Simulation summary

We ran HSE06 on r2SCAN geometries on an O atom (bonded to 2 In and 1 Ga; 3.42 Å from the defect) (the higher in coupling of 2 such) at interstitial H (charge +1; as a hydroxyl; nearest metals In at 2.5 Å, In at 2.7 Å, In at 2.7 Å, Ga at 2.8 Å and Ga at 2.9 Å) in amorphous InGaO_x (In/Ga = 3/1) (remark: such values missed their lab check; a learned potential made the glass; includes a lasting rearrangement of the glass) and found that its ¹⁷O QCC (C_Q) is 6.46 MHz.
We ran LAK on r2SCAN geometries on an O atom (bonded to 2 Ga and 1 Zn at 1.83 to 2.09 Å) in reduced-density amorphous InGaZnO$_4$ (ρ = 5.53 g cm⁻³) (defect-free, quenched sample 3) (remark: such values missed their lab check; a learned potential made the glass) and found that its ¹⁷O QCC (C_Q) is 3.54 MHz.